Calculated properties

## Pt2Al3 (P-3m1), Y substituting for Pt, 1 in 12
rVV10 results
density of states within about 0.4 eV of the Fermi level: 0.222 states/eV per atom

## Zr3CAs (Cmcm), substitutional phosphorus impurity at the arsenic site, 1 out of 6
HSE06 hybrid DFT results
density of states within about 0.4 eV of the Fermi level: 0.327 states/eV per atom